{"compound": "K4LiNb5O15", "space_group": "Pm", "method": "r2SCANh, of the electrons alone, at long wavelengths", "optical anisotropy Δn": 0.162, "optical refractive index": 2.116}
{"compound": "S4SiZn2", "space_group": "I-4", "method": "r2SCANh, of the electrons alone, at long wavelengths", "optical anisotropy Δn": 0.028, "optical refractive index": 2.263}
{"compound": "O11P2Te3", "space_group": "P21/c", "method": "r2SCANh, of the electrons alone, at long wavelengths", "optical anisotropy Δn": 0.109, "optical refractive index": 1.891}
{"compound": "Al2SnTe", "space_group": "I-42d", "method": "HSEsol, of the electrons alone, at long wavelengths", "optical anisotropy Δn": 0.038, "optical refractive index": 3.314}